Computed values

1. α-In₂Se₃-prototype monolayer GaInS₂Se (top to bottom S-In-Se-Ga-S), fixed-cell uniform reversal beginning at 4-fold metal down, 6-fold up, s measured as path length over all atoms, polar form with bottom 4-fold metal: r2SCAN+rVV10 (remark: not checked against measurements) relative energy ΔE at path coordinate s = 2.3 Å 266.3 meV per 5-atom cell, relative energy ΔE at path coordinate s = 2.65 Å 353.8 meV per 5-atom cell, relative energy ΔE at path coordinate s = 2.99 Å 408.8 meV per 5-atom cell, relative energy ΔE at path coordinate s = 3.34 Å 427.2 meV per 5-atom cell, relative energy ΔE at path coordinate s = 3.67 Å 427.2 meV per 5-atom cell, relative energy ΔE at path coordinate s = 4.02 Å 423.1 meV per 5-atom cell